Computed values

r2SCAN+rVV10 gives PtNb2Zr2 (001) (#139) a workfunction of 4.34 eV. r2SCAN meta-GGA predicts that the (0001) surface of Li3Ni4Ge2 (P-3m1) has a workfunction of 2.58 eV. r2SCAN meta-GGA gives Pt3Fe3V2 (112) (#47) a workfunction of 4.91 eV. r2SCAN+rVV10 gives L12 Ir3Sc (221) a workfunction of 4.43 eV. r2SCAN meta-GGA predicts that Ir4MgB4 (100) (#86) has a workfunction of 4.49 eV. r2SCAN meta-GGA gives Sn2Ca5 (110) (#66) a workfunction of 2.44 eV. In the lab, Sm (rhombohedral, R-3m) shows a work function of 2.7 eV. r2SCAN meta-GGA predicts that the (100) surface of Sm (Im-3m) has a workfunction of 2.70 eV. DFT (PBEsol) gives Cu2Nb3 (105) (#139) a workfunction of 4.47 eV. r2SCAN+rVV10 gives SnLaCa2N (101) (#123) a workfunction of 1.96 eV. r2SCAN+D4 gives Ce2PI2 (0001) (#164) a workfunction of 4.28 eV. r2SCAN meta-GGA gives the (31-1) surface of ScHfN2 (C2/m) a workfunction of 1.88 eV. r2SCAN meta-GGA gives Pd6Mg5Y (20-1) (#65) a workfunction of 3.91 eV. r2SCAN meta-GGA predicts that AlRh2Ge2 (0001) (#164) has a workfunction of 4.81 eV. r2SCAN meta-GGA gives Ga3Ca3Si2 (021) (#63) a workfunction of 2.63 eV. r2SCAN meta-GGA gives Ti4Sc2O9 (11-20) (#165) a workfunction of 3.50 eV. r2SCAN meta-GGA predicts that NbZr3O (310) (#221) has a workfunction of 3.26 eV. r2SCAN meta-GGA gives Rh5Ge3 (010) (#55) a workfunction of 4.58 eV. r2SCAN meta-GGA gives V3Ta2Si (11-20) (#194) a workfunction of 3.72 eV. r2SCAN+rVV10 gives the (10-11) surface of BaAg3Zn2 (P6/mmm) a workfunction of 3.57 eV. r2SCAN meta-GGA predicts that MgDy2Si2 (201) (#127) has a workfunction of 3.73 eV. r2SCAN meta-GGA gives the (111) surface of MgHf2Pt2 (P4/mbm) a workfunction of 3.95 eV. r2SCAN meta-GGA gives the (10-11) surface of Li2Cu3Zn (R-3m) a workfunction of 3.39 eV. r2SCAN meta-GGA gives W3V (211) (#225) a workfunction of 4.21 eV. r2SCAN meta-GGA gives BeW2 (001) (#140) a workfunction of 5.07 eV. r2SCAN meta-GGA predicts that beta-NiMn (210) has a workfunction of 4.19 eV. r2SCAN meta-GGA gives the (141) surface of W2Mo3Si3 (Ibam) a workfunction of 4.39 eV. r2SCAN meta-GGA predicts that Al7Cu2Y3 (01-12) (#166) has a workfunction of 3.79 eV. r2SCAN+rVV10 gives the (111) surface of Th2In (I4/mcm) a workfunction of 3.54 eV. r2SCAN meta-GGA predicts that Au2Pd5Sb (116) (#139) has a workfunction of 4.94 eV. r2SCAN meta-GGA gives the (312) surface of Mo2Si (I4/mcm) a workfunction of 4.47 eV. r2SCAN meta-GGA predicts that Ta4SiC2 (20-21) (#194) has a workfunction of 3.97 eV. r2SCAN meta-GGA predicts that the (110) surface of Tl2Ir2O7 (Fd-3m) has a workfunction of 5.34 eV.